We ran r2SCAN on the (010) AlGa$_{3}$N$_{4}$ surface (space group Cm, No. 8) (6.3 Å thick film) and found that its IP is 6.1 eV.